Computed values

monoclinic hafnium(IV) oxide in P2_1/c, #14, C–F defect pair (CO–FO), charge 0, spin 1/2, on the O site with 4 Hf at a mean 2.20 Å and the O site with 3 Hf at a mean 2.08 Å, about C1 symmetry, nucleus: O with 4 Hf at 2.13 to 2.27 Å, 2.75 Å from the atom with the most spin
functional: r²SCAN on HSE06 geometries
remark: this charge is never the stable one; in a test radical the isotropic part was over 25% off the all-electron value
isotropic ¹⁷O hyperfine coupling a: -15.4 MHz
axial ¹⁷O hyperfine coupling b (A∥ = a + 2b): -6.27 MHz

the aqueous cleavage of the Si-N bond of Si(OPO(OH)2)(OH)2-NHSiH3 (a cluster model of nitride in phosphoric acid) by H3PO4, 3 further explicit waters, etchant at 1 mol/L, associative path
functional: PBE0-D3(BJ)/SMD//B3LYP-D4
remark: this method missed its lab check; the change with temperature is unreliable; ωB97M-V's Si-N barriers are far below those from measured etch rates
log10 of the Eyring rate per bond in s⁻¹ (80 °C, 1 mol/L of etchant): 8.7
log10 of the Eyring rate per bond in s⁻¹ (160 °C, 1 mol/L of etchant): 9.3

single Br-for-Co substitution 3.8 Å under the mixed Co–Si termination of CoSi2(110)
functional: RPBE on rescaled rev-vdW-DF2 geometries
remark: the same calculation in rev-vdW-DF2 missed its lab check on pure metals
substitution energy (Br taken from gaseous HBr minus ½ H2, Co returned to ferromagnetic solid Co): 4.57 eV

amorphous Al2O3 with 7.2 OH per nm², reaction O-H* + AlMe2(OiPr) → O-AlMe(OiPr)* + CH4 (AlMe2(OiPr) = isopropoxodimethylaluminium), 1.11 nm² cell, gas at 10 Pa
functional: transition-state theory on rev-vdW-DF2//r²SCAN+rVV10
remark: this method missed its lab check on sticking probabilities; includes a surface proton's move; one patch of a glass that a learned potential made; the slab has a lower form; with estimated vibrations
log10 of the rate constant of the reaction from the adsorbed state in s⁻¹ (250 °C): 6.9

oxygen-deficient antipolar Pbca Hf0.5Zr0.5O2 with cation fractions of 6.25% Gd and 6.25% Sc compensated by vacancies at 3.12% of the oxygen positions, fully relaxed, single Hf14Zr14Gd2Sc2O62 SQS
functional: HSE06 on r²SCAN+rVV10 geometries
remark: not checked against measurements; the polar phase is strongly distorted; 4f levels left out
highest filled level relative to the polar Pca21 phase's (aligned at the anions): -0.05 eV
lowest empty level relative to the polar Pca21 phase's (aligned at the anions): -0.19 eV

O vacancy near the interface of the (001) face of monoclinic HfO2 on amorphous SiO2, 2.0 Å from interface 1 in a-SiO2, coordinated by 2 Si
functional: hybrid DFT (HSE06)
remark: one site in one model; a metastable level; a nearby site is lower; a lower state of another sort isn't counted; this method missed its lab check; includes rebonding
vertical level above valence band of monoclinic HfO2 (charge +1 to 0): 5.93 eV
relaxation energy after the vertical transition (charge +1 to 0): 1.91 eV
vertical level above valence band of monoclinic HfO2 (charge 0 to +1): 0.40 eV
relaxation energy after the vertical transition (charge 0 to +1): 3.63 eV
mass-weighted displacement ΔQ between the charge states (+1/0): 12.8 amu^½ Å

gaseous Ir(N2), name: (dinitrogen)iridium
functional: ωB97M-V without VV10//ωB97X-D3(BJ)
dipole moment: 1.78 D

Si2N2O in Cmc21, Al on Si's site next to interstitial H, charge -1, spin 1/2, about C1 symmetry, nucleus: O with 2 Si at 1.62 Å, 2.39 Å from the atom with the most spin
functional: DD-PBE0 on HSE06 geometries
remark: this charge is never the stable one
isotropic ¹⁷O hyperfine coupling a: -21.0 MHz
axial ¹⁷O hyperfine coupling b (A∥ = a + 2b): -4.72 MHz
quadrupole coupling eQVzz/h of ¹⁷O: -5.48 MHz
net spin on the atom (in its Voronoi cell): 0.026 electrons

N on O's site in amorphous In-Ga oxide (In:Ga = 2:1), charge -1, as a nitride ion, with N bonded to In at 2.12 Å, In at 2.13 Å, In at 2.14 Å, In at 2.21 Å
functional: DFT (r2SCAN)
remark: a learned potential made the glass
highest harmonic wavenumber of the defect's atoms, with the host held: 635 cm-1
Bader charge of that N: -1.54 e

gaseous SnMe4, name: tetramethyltin
functional: ωB97M-V without VV10//ωB97X-D3(BJ)
remark: not checked against measurements
mean static electronic polarizability: 13.8 Å³

a-Ga2O3:H_i, structure 6, 180 atoms per cell
functional: DFT (r2SCAN)
remark: a learned potential made the glass; not checked against measurements; the RPA puts such levels lower in energy
transition level below conduction band (+1/-1, between each charge's most stable site, counting only the hydride at -1): -0.62 eV
transition level below conduction band (+1/-1, between each charge's most stable site): -0.45 eV

alpha-quartz silicon(IV) oxide, F–vacancy defect pair (FO–VO), charge +1, atom: O with 2 Si at 1.60 to 1.65 Å, 2.4 Å from the defect
functional: PBEsol ΔSCF on r²SCAN geometries
remark: such values missed their lab check
core-level O 1s binding-energy shift (relative to the perfect crystal): 1.22 eV